First-principles data

formula; space group; functional; r2SCAN+SOC band gap [eV]
CdMgCs2As2; P-4m2, tetragonal; r²SCAN + spin-orbit coupling; 0.92
BaZn2B2O6; P2_12_12_1, orthorhombic; r²SCAN + spin-orbit coupling; 3.95